In experiments on Cr2S3 (phase not stated), the thermal conductivity is 2.43 W/(m K). When rhombohedral Cr$_{2}$S$_{3}$ (R$\bar{3}$) (300 K) is calculated with r2SCAN, the a-axis phonon thermal conductivity κ$_{ph}$ is 17 W/(m·K), the κ$_{lat}$ (b axis) is 17 W/(m·K) and the LTC along the c-axis is 13 W/(m·K).